Computed values

At the LDA level, an SnS-type monolayer of GeSe at the transition state of uniform polarization reversal (doped by two symmetric gates, carriers at 300 K, atoms held fixed) (remark: not checked against measurements) shows an electronic free energy relative to its polar form with 10×10¹³ holes per cm² of 20.90 meV per 4-atom cell, an electronic free energy relative to its polar form with 3×10¹³ holes per cm² of 19.62 meV per 4-atom cell, an electronic free energy relative to its polar form with 1×10¹³ holes per cm² of 19.31 meV per 4-atom cell, an electronic free energy relative to its polar form with no carriers of 19.46 meV per 4-atom cell, an electronic free energy relative to its polar form with 1×10¹³ electrons per cm² of 16.12 meV per 4-atom cell and an electronic free energy relative to its polar form with 3×10¹³ electrons per cm² of 9.36 meV per 4-atom cell.